Calculated properties

compound  space group  theory  remark  result
U$_{2}$AgTl$_{2}$Te$_{6}$  C2/m  r2SCAN+rVV10  -  unsigned on-site spin magnetic moment (U, w/ SOC) 1.83 μB
Pt$_{3}$Gd  Pm$\bar{3}$m  r²SCAN  metallic, and in good metals electrons carry most of the heat  carrier thermal conductivity LσT at 300 K calculated with PBEsol 52 W/(m K); K/G 2.55; compressional wave velocity 3.96 km s⁻¹; transverse wave speed c$_{T}$ 2.01 km s⁻¹; Debye sound velocity v$_{D}$ 2.25 km s⁻¹; θ$_{Debye}$ 258 K; lower limit of lattice thermal conductivity 0.66 W/(m K)